According to hybrid DFT (HSE06), TaCu2Al in #65 has a volume of 14.0 Å³/atom.
At the DFT (PBEsol) level, V2Cu in #69 shows a density of states within about 0.2 eV of the Fermi level of 0.802 states/eV per atom, a mean Fermi velocity of 3.365 10⁵ m/s, a shear modulus (Hill average) of 58.48 GPa, a Young's modulus (Hill average) of 158.8 GPa, a Drude plasma energy (mean over directions) of 5.251 eV and a resistivity times mean free path, ρλ (mean over directions) of 7.881 10⁻¹⁶ Ω m².